DFT results

crystal	symmetry	method	result
LaY2Au2Zn2Si4	Immm	r2SCAN meta-GGA	Fermi-level density of states g(EF) in the presence of SOC 0.32 per eV per atom
La2MgPt4Sb3	P-4m2	r2SCAN meta-GGA	Fermi-level density of states g(EF) in the presence of SOC 0.48 per eV per atom
Sc5Cu4Au	P4/mmm	r2SCAN meta-GGA	Fermi-level density of states g(EF) in the presence of SOC 0.62 per eV per atom
Sn5Te4S	R3m	r2SCAN+rVV10	Fermi-level density of states g(EF) in the presence of SOC 0.001 per eV per atom
Ba2RhAuN	P4/mmm	r2SCAN+rVV10	Fermi-level density of states g(EF) in the presence of SOC 0.40 per eV per atom
Hf4TiIn3	P4/mmm	r2SCAN meta-GGA	Fermi-level density of states g(EF) in the presence of SOC 0.86 per eV per atom
Nb6PtAg	Pm-3	r2SCAN meta-GGA	Fermi-level density of states g(EF) in the presence of SOC 1.15 per eV per atom
HfZrSn4	Amm2	r2SCAN meta-GGA	Fermi-level density of states g(EF) in the presence of SOC 0.29 per eV per atom
La2PdPt4Sn3	P-4m2	r2SCAN meta-GGA	Fermi-level density of states g(EF) in the presence of SOC 0.60 per eV per atom
Rb4Ce3PaS8	R-3m	r2SCAN+rVV10	Fermi-level density of states g(EF) in the presence of SOC 0.56 per eV per atom
Y3AuAl2	P4/mmm	r2SCAN meta-GGA	Fermi-level density of states g(EF) in the presence of SOC 0.61 per eV per atom
Ca6Bi2PS	P21/c	r2SCAN+rVV10	Fermi-level density of states g(EF) in the presence of SOC 0.27 per eV per atom
W2Ga3Al4	C2/m	r2SCAN meta-GGA	Fermi-level density of states g(EF) in the presence of SOC 0.24 per eV per atom
TaVFe2	P4/mmm	r2SCAN meta-GGA	Fermi-level density of states g(EF) in the presence of SOC 0.82 per eV per atom; E_coh with spin-orbit coupling 5.37 eV atom⁻¹
Li5Ca7Sn11	Cmcm	r2SCAN meta-GGA	Fermi-level density of states g(EF) in the presence of SOC 0.29 per eV per atom
Y6BiP2S3	C2/m	r2SCAN meta-GGA	Fermi-level density of states g(EF) in the presence of SOC 0.33 per eV per atom